## wurtzite AlN, zinc-for-aluminum substitution paired with a gallium-for-aluminum substitution, charge 0, spin 1/2, about Cs symmetry, nucleus: N with 3 Al at 1.90 Å and 1 Zn at 2.21 Å, with the most spin
DD-PBE0 on HSE06 geometries results
a_iso(¹⁴N): 17.4 MHz
¹⁴N dipolar HFCC A_dip (A∥ = A_iso + 2A_dip): 29.0 MHz
C_Q(¹⁴N): 5.26 MHz
atomic spin population (Voronoi partitioning): 0.603 electrons

## hexagonal BN, magnesium-for-boron substitution paired with a boron-on-nitrogen antisite defect, at the measured lattice, charge +2, spin 1/2, about Cs symmetry, nucleus: N with 3 B at 1.45 to 1.49 Å, 3.11 Å from the atom with the most spin, mean of 2 alike
DD-PBE0 on HSE06 geometries results
a_iso(¹⁴N): 0.97 MHz
¹⁴N dipolar HFCC A_dip (A∥ = A_iso + 2A_dip): 1.41 MHz
C_Q(¹⁴N): 0.97 MHz
atomic spin population (Voronoi partitioning): 0.025 electrons

## wurtzite GaN (#186), fluorine-for-nitrogen substitution paired with an aluminum-for-gallium substitution, charge +1, spin 1/2, about Cs symmetry, nucleus: N with 4 Ga at 1.94 to 1.95 Å, 1.94 Å from the atom with the most spin, mean of 2 alike
HSE results
remark: this charge is never the stable one
a_iso(¹⁴N): 18.7 MHz
¹⁴N dipolar HFCC A_dip (A∥ = A_iso + 2A_dip): 2.26 MHz
atomic spin population (Voronoi partitioning): 0.049 electrons
s contribution to the site's PAW-sphere spin magnetisation: 0.006 electrons
p-projected spin magnetization within the atom's PAW sphere: 0.028 electrons